| Compound | System | Method | Remark | Result |
|---|---|---|---|---|
| am-SiO2 with a surface OH concentration of 4.1 per nm² | O atom (in C3H7O2V; bonded to C and V; accepting an H bond from O) of the adsorbed product of the step O-H* + O-VO(OiPr)2* → (O)2VO(OiPr)* + iPrOH (earlier: VO(OiPr)3 binds at O-H and loses OiPr as iPrOH), θ = 0.69 nm⁻² | r2SCAN+rVV10 | one small patch, and a learned potential made the glass; the surface is metastable, as it has a lower form; the product may have lower forms | length of the O–C bond 1.46 Å; length of the O–V bond 1.75 Å; r(H···A) as hydrogen-bond acceptor from O–H 2.01 Å; Δz above the uppermost heavy atom of the adsorbate-free surface 1.1 Å |
| clean Co(0001) | O atom (bonded to C; one of 3 alike) of intact adsorbed W(CO)6, θ = 1.19 nm⁻² | r2SCAN+rVV10 | at best metastable, as a reacted form is lower | length of the O–C bond 1.14 Å; Δz above the uppermost heavy atom of the adsorbate-free surface 4.3 Å |
| GaN(0001) slab with a mixed top termination of 75% Ga–OH and 25% Ga–H2O | O atom (in C5HF6O2, which has no bond to the surface; bonded to C; accepting 2 H bonds from O; one of 2 alike) of reacted hexafluoroacetylacetone (enol) (split into C5HF6O2 (with no bond to the surface) and H (on O)), θ = 0.95 nm⁻² | r2SCAN+rVV10 | the slab has an unscreened polarization field; the surface is metastable, as it has a lower form; other products may be lower | length of the O–C bond 1.24 Å; shortest H···acceptor distance among hydrogen bonds accepted from O 1.69 Å; Δz above the uppermost heavy atom of the adsorbate-free surface 1.7 Å |
| bare Pnma-NiSi(010) (shortest cell edge along b) | O atom (bonded to C and Ti, and to Ni of the surface) of intact adsorbed Ti(OiPr)4, θ = 0.44 nm⁻² | r2SCAN+rVV10 | the thin slab distorts; the surface is metastable, as it has a lower form; partly dissociated, with a bond stretched by over 18% | length of the O–C bond 1.44 Å; length of the O–Ti bond 1.89 Å; O–Ni bond length to the surface 2.01 Å; Δz above the uppermost heavy atom of the adsorbate-free surface 2.1 Å |
| monoclinic ZrO2(-111) hydroxylated to 4.5 bridged OH groups/nm² | O atom (bonded to C, and to Zr of the surface) of intact adsorbed acetone, θ = 0.75 nm⁻² | r2SCAN+rVV10 | a bond of the surface opens | length of the O–C bond 1.37 Å; O–Zr bond length to the surface 2.03 Å; Δz above the uppermost heavy atom of the adsorbate-free surface 0.3 Å |
| W(110) surface with a 1/2 ML (2×1) oxygen overlayer in threefold sites | O atom (in CO; bonded to C) of reacted Mo(CO)6 (split into C5MoO5 (on O) and CO (on W)), θ = 0.88 nm⁻² | r2SCAN+rVV10 | other products may be lower | length of the O–C bond 1.17 Å; Δz above the uppermost heavy atom of the adsorbate-free surface 1.6 Å |
| Ru(0001) with one hcp-bound O atom per four top-layer Ru atoms (2×2 periodicity) | O atom (bonded to C, and to Ru of the surface; one of 3 alike) of intact adsorbed Cr(CO)6, θ = 0.99 nm⁻² | r2SCAN+rVV10 | at best metastable, as a reacted form is lower | length of the O–C bond 1.24 Å; O–Ru bond length to the surface 2.12 Å; Δz above the uppermost heavy atom of the adsorbate-free surface 0.9 Å |
| TiN(111), with a full layer of NH in the places of the next N | O atom (bonded to C, and to Ti of the surface; accepting an H bond from O) of intact adsorbed hexafluoroacetylacetone (enol), coverage 1.08 per nm² | r2SCAN+rVV10 | an idealized termination; a bond of the surface opens | length of the O–C bond 1.39 Å; O–Ti bond length to the surface 1.91 Å; r(H···A) as hydrogen-bond acceptor from O–H 1.76 Å; Δz above the uppermost heavy atom of the adsorbate-free surface 2.5 Å |